Computed values

| compound | symmetry | case | theory | remark | result |
|---|---|---|---|---|---|
| HfB12 (001) | Fm-3m, No. 225 | t_film = 7.3 Å | DFT-PBEsol | - | DOS within ~0.2 eV of EF 0.213 states/eV per atom |
| Nb2W2Mo3 | C2/m | (100) surface, 9.9 Å film | DFT-PBEsol | - | DOS within ~0.2 eV of EF 0.824 states/eV per atom |
| HfTi2C2 | R-3m, No. 166 | - | r2SCAN+SOC | - | DOS within ~0.2 eV of EF 0.565 states/eV per atom |
| V3SiC | Cmcm | (110) surface, 11.5 Å film | DFT-PBEsol | - | DOS within ~0.2 eV of EF 0.720 states/eV per atom |
| NbPtPd4 | Cmmm | (100) surface, 3.9 Å film | DFT-PBEsol | - | DOS within ~0.2 eV of EF 1.017 states/eV per atom |
| Nb3Au | P4/mmm | (110) surface, 9.5 Å film | optB88-vdW | doubtful | DOS within ~0.2 eV of EF 1.042 states/eV per atom |
| YGa6 (101) | P4/nbm, No. 125 | t_film = 4.6 Å | DFT (LDA) | doubtful | DOS within ~0.2 eV of EF 0.611 states/eV per atom |
| CaCu2Al2 (100) | P4/nmm, No. 129 | t_film = 6.2 Å | MS-PBEl | doubtful | DOS within ~0.2 eV of EF 0.452 states/eV per atom |
| Sr2MgZn | - | (110) film, about 8 Å thick, with Tl for the outermost Mg | DFT-HSE06 | doubtful | DOS within ~0.2 eV of EF 0.771 states/eV per atom |
| CoAg3Al3 | R3m, No. 160 | - | DFT-r2SCAN | - | DOS within ~0.2 eV of EF 0.339 states/eV per atom; maximum site-projected spin moment 1.731 μ_B |
| Hf2Rh2Au | P4/mbm, No. 127 | - | HSE12 | doubtful | DOS within ~0.2 eV of EF 0.571 states/eV per atom |
| PtCuAl3 | P3m1 | (11-20) surface, 6.3 Å film | AM05 | - | DOS within ~0.2 eV of EF 0.327 states/eV per atom |
| HfTiNbPd (110) | P4mm, No. 99 | t_film = 6.9 Å | DFT-r2SCAN | - | DOS within ~0.2 eV of EF 1.296 states/eV per atom |
| Y2Pd2In | P4/mbm | (100) surface, 7.7 Å film | DFT-r2SCAN | - | DOS within ~0.2 eV of EF 0.610 states/eV per atom |
| LaSc5Rh4 (110) | P4/mmm, No. 123 | t_film = 9.1 Å | rMS-RPBEl | - | DOS within ~0.2 eV of EF 0.807 states/eV per atom |
| LaIrAuGa2 | P4/nmm, No. 129 | - | DFT-HSE06 | - | DOS within ~0.2 eV of EF 0.531 states/eV per atom |
| Zr2MnRh | - | (110)-cut slab, around 11 angstroms thick, outermost manganese swapped out for iron | DFT-PBEsol | - | DOS within ~0.2 eV of EF 0.825 states/eV per atom |
| Co4PdAl5 | P4/mmm, No. 123 | - | DFT-PBEsol | - | DOS within ~0.2 eV of EF 0.366 states/eV per atom |
| La6RhCo2 | P-31m | (11-20) surface, 13.9 Å film | HISS | - | DOS within ~0.2 eV of EF 0.789 states/eV per atom |
| Au2Al (110) | Fm-3m, No. 225 | t_film = 12.7 Å | DFT-r2SCAN | doubtful | DOS within ~0.2 eV of EF 0.407 states/eV per atom |
| Sc3FeC4 (100) | Immm, No. 71 | t_film = 5.0 Å | r2SCAN+rVV10 | - | DOS within ~0.2 eV of EF 0.467 states/eV per atom; spin polarisation of the electronic states near the Fermi level 10.35 %; maximum site-projected spin moment 2.306 μ_B |
| TaWAu (100) | P4/nmm, No. 129 | t_film = 4.9 Å | DFT-HSE06 | - | DOS within ~0.2 eV of EF 0.299 states/eV per atom |
| Ni2CuSb | - | (110)-cut slab, around 10 angstroms thick, outermost copper swapped out for gold | MS-PBEl | - | DOS within ~0.2 eV of EF 0.576 states/eV per atom |
| Sc3Te4 (110) | C2/m, No. 12 | t_film = 11.6 Å | DFT-r2SCAN | - | DOS within ~0.2 eV of EF 0.473 states/eV per atom |